{"formula": "(1 0 1) Cu₂AgPS₄ surface", "sg": "I4̄2m", "case": "a half layer of Ag termination above S, from the bulk band edges", "xc": "DFT-HSE06", "electron affinity χ [eV]": 3.03}
{"formula": "K5AgO2S", "sg": "P4/mmm", "case": "K vacancy, site 1a at 0 0 0", "xc": "r²SCAN+rVV10 with HSE06 band edges", "remark": "further charges may be stable", "full width at half maximum of the emission band at 300 K for electron capture at charge 0 [eV]": 0.50}